Task: estimate the r²SCAN result for a nitrogen–nitrogen defect pair (NC–NC) in 4H-silicon carbide (P6₃mc) (4H polytype, charge 0, Cs symmetry, local vibrational mode: the highest of 2, in a phonon gap) (remark: its lab check passed, but had no case like this).
Answer: harmonic isotopic shift on replacing both ¹⁴N atoms of the defect with ¹⁵N -14.4 cm-1